DFT results

Compound & Functional & Specific GB resistivity γ [fΩ m²] \\
\hline
Ru (11-22) GB with one vacancy at the open site and one at the compressed site & LDA (CP2K, on a learned potential's structure, grid ry: 600, mesh ang: 28, transmission mesh ang: 130) & 0.62 \\